Computed values

the study of adsorption in HSE06+D4 (starting from r2SCAN's structures) gives a Ga8SbAs7(110) slab (F-43m) (remark: on one of two sides that nearly tie) a ΔE_ads(CO) at the HSE06-D4 level of -0.44 eV.